Computed values

compound & case & functional & remark & result \\
\hline
interstitial H near the interface of SiO2 on Si0.75Ge0.25(110) strained to Si & 0.6 Å into the Si0.75Ge0.25 from interface 2, bonded to 1 O at charge +1, bonded to 1 Si at charge -1 & TASK & one site in one model; its depth differs with its charge; the same calculation in HSE06 missed its lab check & U_eff (q = 0) -0.35 eV \\
Mg substituting for one Ru atom at a depth of 3.0 Å in Ru(10$\bar{1}$0) & - & RPBE on rescaled rev-vdW-DF2 geometries & the same calculation in rev-vdW-DF2 missed its lab check on pure metals & substitution energy of Mg for Ru relative to bulk Mg and bulk Ru 0.59 eV; ΔE$_{seg}$ (this site minus the equivalent site at 4.6 Å depth) -0.01 eV \\